r2SCAN meta-GGA run on ScNaS2 (R3m, rhombohedral) finished: calculated band gap = 2.09 eV
GW (G0W0 from r2SCAN) run on ZnAgAsS4 (I-4, tetragonal) finished: calculated band gap = 2.74 eV